Simulation summary

* Al4P3As (R3m): HSE06 calculated band gap 2.00 eV
* In2GaAl3N6 (P3m1), Ge on the Al site (Ge_Al) (site 2 of 3), 1 in 9: PBE substitution energy 3.30 eV